Computed values

The Va_{Ba}^{0} defect in Ba2Ga4Pt5 [#69] (33-site supercell) was studied in HSE06, where its density of states within about 0.4 eV of the Fermi energy equals 0.291 states/eV per atom.